Q: What does rev-vdW-DF2 give for Mo(CH2CHCH2)4* → Mo(CH2CHCH2)3(CH2CHCH)* + H* on Mo(110) (remark: this method missed its lab check; the barrier may be too low, as DFT didn't follow the whole path)?
A: The activation barrier relative to the adsorbed reactant is 0.53 eV and the TS energy vs. gas-phase reactant is -1.88 eV.

Task: estimate the optB88-vdW//rev-vdW-DF2 result for CH3NH* → CH2NH* + H* on Ru(0001) (remark: the same calculation in rev-vdW-DF2 missed its lab check).
Answer: activation barrier relative to the adsorbed reactant 0.60 eV

Task: estimate the rev-vdW-DF2 result for the dissociation of an adsorbed C6 chain into CCCC* and C2* on the Ir(111) surface (chain-C6: a chain of bare carbon atoms) (remark: this method missed its lab check).
Answer: activation barrier relative to the adsorbed reactant 2.09 eV

Q: What does rev-vdW-DF2 give for CH2C(O)CHC(CH)O* → CH2C(O)CHC(C)O* + H* on Rh(211) (remark: this method missed its lab check)?
A: The activation barrier relative to the adsorbed reactant is 0.59 eV.

Task: estimate the optB88-vdW//rev-vdW-DF2 result for *Mo(NH2)Cl4 → *MoCl4 + *NH2 on β-Mo2N(001) (Mo/N-terminated) (remark: the same calculation in rev-vdW-DF2 missed its lab check).
Answer: activation barrier relative to the adsorbed reactant 0.82 eV